Simulation summary

Compound	Case	Theory	d(Nb–O) for the bond to the leaving group [Å]
the third intermediate in the aqueous cleavage of the Nb-O bond of NbO(OH)2-ONbO(OH)2 (a cluster model of Nb2O5) by H2O2 (keeping its O-O bond)	3 further explicit waters, etchant at 1 mol/L, a path on which the metal first binds the new group; at this point: with the bond whole and a new group other than water on the metal	B3LYP-D4/C-PCM	2.162